Computed values

| Formula | Space group | Case | Functional | net spin magnetization summed over all La sites [electrons] | net spin magnetization summed over all O sites [electrons] | net spin magnetization summed over all Sc sites [electrons] |
|---|---|---|---|---|---|---|
| hexagonal La2O3 | P-3m1 | Sc on La's site, charge +1, spin 1/2, about Cs symmetry | DD-PBE0 on HSE06 geometries | -0.01 | 1.02 | -0.01 |